Computed values

Task: estimate the r²SCAN result for tetragonal Ag1 Al2 P1 Se2 (I-4m2) (temperature: 300, doping: 19).
Answer: electron Fermi-surface complexity factor (carrier density 10¹⁹ cm⁻³, T = 300 K) 1.0, thermoelectric power factor (PF) anisotropy ratio, best/worst axis, with electron doping optimized for the best axis (T = 300 K) 10.0, p-type complexity factor N_v*K* at 300 K and p = 10¹⁹ cm⁻³ 6.7 and p-type PF_best/PF_worst at 300 K and the optimal doping for the best axis 10.4